DFT results

r²SCAN predicts that monoclinic RbGaBr3 [#12] has a theoretical density of 3.537 g/cm³, a nearest-neighbor distance averaged over all atoms of 2.626 Å, a lattice parameter a of 12.84 Å, a b of 7.519 Å, a c lattice constant of 8.461 Å and a conventional unit-cell parameter β of 114.8 deg.
r²SCAN predicts that cubic ordered Ba0.5Sr0.5Si2 [#216] has a theoretical density of 3.788 g/cm³, a nearest-neighbor distance averaged over all atoms of 2.795 Å, a lattice parameter a of 8.394 Å and an average nearest-neighbor distance at the 6-coordinate Si site of 2.942 Å.
r²SCAN gives LaAg4 [I4/mmm] a theoretical density of 8.660 g/cm³, a nearest-neighbor distance averaged over all atoms of 2.756 Å, a lattice parameter a of 6.637 Å, a c lattice constant of 4.965 Å and a mean nearest-neighbour (NN) distance of silver for a coordination number of 9 of 3.011 Å.
r2SCAN+D3(BJ) gives rhombohedral tin diselenide (SnSe2) [#160] a theoretical density of 6.129 g/cm³, a nearest-neighbor distance averaged over all atoms of 2.770 Å, a lattice parameter a of 3.783 Å, a c lattice constant of 18.14 Å and an average nearest-neighbor distance at the 6-coordinate Sn site of 2.771 Å. As measured, SnSe2 (trigonal, P-3m1) has a density of 6.01 g/cm³.
r2SCAN+D3(BJ) predicts that hexagonal hafnium disulfide (HfS2) [#186] has a theoretical density of 5.939 g/cm³, a nearest-neighbor distance averaged over all atoms of 2.540 Å, a lattice parameter a of 3.631 Å, a c lattice constant of 11.88 Å and an average nearest-neighbor distance at the 6-coordinate Hf site of 2.541 Å. Experimentally, HfS2 (hexagonal, P-3m1) has a density of 6 g/cm³.
r²SCAN predicts that tetragonal Mg5InGa [#123] has a theoretical density of 3.234 g/cm³, a nearest-neighbor distance averaged over all atoms of 2.886 Å, a lattice parameter a of 4.554 Å, a c lattice constant of 7.577 Å and an average nearest-neighbor distance at the 8-coordinate Ga site of 2.771 Å.
r²SCAN gives rhombohedral ordered TaSi1.5Ge2.5 [#160] a theoretical density of 5.949 g/cm³, a nearest-neighbor distance averaged over all atoms of 2.427 Å, a lattice parameter a of 3.888 Å, a c lattice constant of 51.76 Å and an average nearest-neighbor distance at the 4-coordinate Ta site of 2.542 Å.
PBEsol gives Ca3Pb6BiSb2 [C2/m] a theoretical density of 8.814 g/cm³, a nearest-neighbor distance averaged over all atoms of 3.314 Å, a lattice parameter a of 12.22 Å, a b of 6.649 Å, a c lattice constant of 8.450 Å and a conventional unit-cell parameter β of 94.54 deg.
r²SCAN gives tetragonal Ba2ScLiO4 [#123] a theoretical density of 4.770 g/cm³, a nearest-neighbor distance averaged over all atoms of 2.121 Å, a lattice parameter a of 4.122 Å, a c lattice constant of 8.001 Å and an average nearest-neighbor distance at the 2-coordinate Li site of 1.763 Å.
r²SCAN predicts that rhombohedral Ta2V3Cr [#166] has a theoretical density of 10.74 g/cm³, a nearest-neighbor distance averaged over all atoms of 2.616 Å, a lattice parameter a of 5.020 Å, a c lattice constant of 12.04 Å and an average nearest-neighbor distance at the 16-coordinate Ta site of 2.956 Å.
HSE06 gives monoclinic ordered ZrTa0.5Nb0.5O4F [#3] a theoretical density of 5.580 g/cm³, a nearest-neighbor distance averaged over all atoms of 1.936 Å, a lattice parameter a of 6.199 Å, a b of 4.123 Å, a c lattice constant of 7.247 Å and a conventional unit-cell parameter β of 90.06 deg.
r²SCAN predicts that tetragonal Co8RhPt [#83] has a theoretical density of 10.85 g/cm³, a nearest-neighbor distance averaged over all atoms of 2.499 Å, a lattice parameter a of 5.738 Å, a c lattice constant of 3.577 Å, a mean nearest-neighbour (NN) distance of platinum for a coordination number of 12 of 2.579 Å and a mean nearest-neighbour (NN) distance of rhodium for a coordination number of 12 of 2.556 Å.